Calculated properties

Formula & Space group & System & Method & Remark & Result \\
\hline
the gas-phase protolysis BI(CH3)2 + HI → BI2CH3 + CH4 & - & - & PBE0-D3(BJ)//ωB97X-D3(BJ) & the same calculation in ωB97M-V missed its lab check on activation energies & ΔH‡(298 K) relative to separated reactants on the singlet surface 73.2 kJ/mol \\
quartz (silica) & P3221 & pair made of a S atom occupying an O lattice site and a Sn atom occupying a Si lattice site (S_O–Sn_Si), total magnetic moment 0 μB for q = 0 and 1 μB for q = -1 & HSE06 & such energies were too low in their lab check & Franck-Condon photoionization energy for electron release from charge -1 3.52 eV; vertical PL energy, valence band hole captured by the defect at q = -1 4.30 eV \\
low-density a-InGaZnO4 model with ρ = 5.24 g·cm⁻³ & - & H atom (neighbours Ga at 1.55 Å (which has 3 O); nearest O at 2.69 and 2.71 Å) at an O vacancy holding one H (charge 0; as H on metal; the missing O was bonded to 2 In and 1 Ga; nearest metals Ga at 2.0 Å, In at 2.3 Å, In at 2.9 Å, Ga at 3.0 Å and In at 3.5 Å) & r2SCAN & not checked against measurements; a learned potential made the glass; it may ionize in a larger cell; this form is never the stable one in HSE06 & isotropic ¹H HFCC 9.8 MHz; A_min(¹H) (hyperfine principal value of smallest magnitude) 9.0 MHz; A_mid(¹H) (hyperfine principal value of intermediate magnitude) 9.3 MHz; principal hyperfine parameter Aii of ¹H (largest in magnitude) 11.0 MHz \\
cubic copper & Fm-3m & cleavage along a (100) plane doped with Mg at Cu sites, Γ_Mg = 3.92 nm⁻² (1 per 4 primitive 2D cells), cell charge q = 0, cleaved between atomic planes spaced by 1.79 Å & RPBE on rescaled r2SCAN geometries & not checked against measurements & change in the work of rigid separation from the pure host value, per magnesium atom -0.25 eV; maximum traction under rigid separation (estimated at the r2SCAN peak-traction opening) 16.5 GPa; peak traction change Δσ_max/σ_max,0 relative to the pure crystal (estimated at the r²SCAN peak opening) -9.3 % \\
4H-silicon carbide & - & pair made of an Al atom occupying a Si lattice site and the O interstitial (Al_Si–O_i), 4H polytype, charge +1, Cs symmetry, local vibrational mode: the 4th highest of 4, an asymmetric Si-O-Al stretch, in a phonon gap & r2SCAN & its lab check passed, but had no case like this & harmonic ¹⁶O → ¹⁸O isotope shift for the defect O atom -10.4 cm-1; ¹²C→¹³C isotope shift of the harmonic frequency for one C atom 1.97 Å from the defect's Al -13.2 cm-1 \\
wurtzite AlN & P63mc & Li on Al's site next to S on N's site, charge +1, spin 1, about Cs symmetry, nucleus: Al with 4 N at 1.88 to 1.90 Å, 4.62 Å from the atom with the most spin, mean of 2 alike & PBEsol on HSE06 geometries & the isotropic part lacks core polarization & ²⁷Al isotropic hyperfine coupling constant 1.51 MHz; ²⁷Al dipolar hyperfine coupling b (A∥ = a_iso + 2b) 0.48 MHz \\
MoO2Cl2* dissociation to MoOCl2* + O* on CO/Mo(321) with 7.2 CO species/nm² & - & surface cell area 1.11 nm² & harmonic transition-state theory on r2SCAN+rVV10//rev-vdW-DF2 & the same calculation in rev-vdW-DF2 missed its lab check on clean surfaces' barriers; the layer rearranges into a higher form than its reference, and a lower one may exist; it may split as it lands; may be too fast, as any rise to the separated fragments isn't counted & decadic logarithm of the forward rate coefficient in s⁻¹ at 200 °C 8.1; decadic logarithm of the forward rate coefficient in s⁻¹ at 300 °C 9.0; decadic logarithm of the forward rate coefficient in s⁻¹ at 400 °C 9.6 \\
monoclinic zirconia & P21/c & Ni atom occupying a Zr lattice site (Ni_Zr), charge +1, spin 1/2, about C1 symmetry, nucleus: Ni with 6 O at 1.84 to 2.05 Å, part of the defect, 1.93 Å from the atom with the most spin & HSE06 & not checked against measurements; a lower, rearranged state exists & ⁶¹Ni quadrupole coupling constant -13.9 MHz; asymmetry parameter of the electric-field-gradient (EFG) tensor 0.87 \\
bare bixbyite In2O3(111) & - & band of the antisymmetric Mo-O stretch of O bonded to In and Mo (2 modes per cell) at the reacting site after the step MoO2Cl2 → MoO2Cl* + Cl*, 1.8 nm² cell & r2SCAN+rVV10 & other bonds also changed, which the equation doesn't show; noisy force constants; the product may have lower forms & longitudinal Cartesian force constant between the bonded atoms 38.7 eV/Å² \\
gaseous Si(OMe)3(Me-amd)⁻ & - & doublet, anion of: (N,N'-dimethylacetamidinato)trimethoxysilane & ωB97X-D3(BJ) & the ion is at best metastable & ∠(N–Si–O)_max 161 degrees; smallest oxygen–silicon–oxygen angle 92 degrees; ∠(O–Si–O)_max 106 degrees \\
a-In-Zn-O (cation ratio In:Zn = 2:1) & - & O atom (bonded to 3 In and 1 Zn; 3.97 Å from the defect) at an O vacancy holding one H (charge -1; as H on metal; the missing O was bonded to 3 In; nearest metals In at 1.8 Å, In at 2.1 Å, In at 2.7 Å, In at 3.5 Å and In at 3.6 Å) & r2SCAN & such values missed their lab check; a learned potential made the glass; it may ionize in a larger cell; metals trap two of the electrons, and in HSE06 such forms are almost never as stable as charge +1 & NQCC C_Q for ¹⁷O 1.51 MHz; EFG tensor asymmetry 0.56 \\
O at an interstitial site in amorphous In-Ga-Zn oxide (In:Ga:Zn = 3:1:1 at. ratio) & - & at a site where it rests at charge 0 as a peroxide ion, with O bonded to Zn at 1.97 Å, Ga at 2.04 Å, and O bonded to In at 2.09 Å, In at 2.19 Å, Fermi level at the conduction band minimum, against ½O2 & r2SCAN & a learned potential made the glass; not checked against measurements, and a related check on crystals missed; a single hole may be bound too weakly; one site in one model; includes a lasting rearrangement of the glass & ΔEf (charge -1) 0.64 eV \\
MFM capacitor at V = 0 (film: Pca21 Hf0.5Zr0.5O2 (001), both electrodes: Mo (110)) & - & 8 cation planes, ordered alloy, bcc Mo strained to the film, abrupt single-domain model, polarization relative to cubic fluorite, pointing from bottom to top, one extra O atom between cation planes 4 and 5 from the bottom, one per 79 Å², neutral cell & r2SCAN+rVV10 & not checked against measurements & shortest relaxed O–Zr distance from the added O 2.66 Å; distance from the added O to the nearest O (after relaxation) 1.46 Å; shortest relaxed O–Hf distance from the added O 2.10 Å \\
an O vacancy with added S near the interface of amorphous Al2O3 on amorphous InGaZnO4 & - & 2.4 Å into the amorphous InGaZnO4 from interface 1 & HSE06 & one site in one model; the passivant doesn't stay bonded at the defect & total spin magnetic moment (q = +5) 1 Bohr magnetons; nearest-neighbor distance of the S atom, to O, charge state +5 1.496 Å; IAO-based partial atomic charge on S at total charge +5 1.27 e; highest Hirshfeld atomic spin density, on S, q = +5 0.51 Bohr magnetons \\
amorphous SrTiO3 & - & reaction Ti-O + NH3 → Ti-NH2 + H-O of one molecule with one Ti-O bond, at one 1.98 Å bond picked for a low transition state and for a low product, with the attacked Ti bonded to 5 O, and the leaving O to 3 Ti and 1 Sr at angles of 96°, 107° and 156° to the bond, in the product & r2SCAN+rVV10 & a learned potential made the glass; other bonds change too; the attacked bond doesn't fully break & q_Bader(attacked Ti) 2.25 e; Bader charge of the leaving oxygen -1.38 e; QTAIM charge of the molecule's N atom -1.41 e; Bader charge on the transferred H atom 0.61 e \\
Ir & Fm-3m & F-O pair (F off-centre on a vacant Ir site and O off-centre on a vacant Ir site), 108-site supercell & PBEsol on rescaled r2SCAN geometries & the same calculation in r2SCAN missed its lab check on indium's pairs in Cu and Ag; may include binding to the vacancies beside the guests; the two sharing one site, which wasn't tried, may be lower; the interaction reaches far, so further shells and periodic images may matter & binding energy of the lowest-energy configuration found (positive = attractive) 1.365 eV \\